DFT results

compound	system	method	shortest bond from adsorbate C to surface Ir [Å]	shortest bond from adsorbate O to surface Ir [Å]	C-H bond length within the adsorbate [Å]	C-O bond length within the adsorbate [Å]
HCO on Ir(111) in the presence of preadsorbed EtCp (1.2 ligands/nm²)	1.61 nm² cell	rev-vdW-DF2	2.12	2.10	1.11	1.32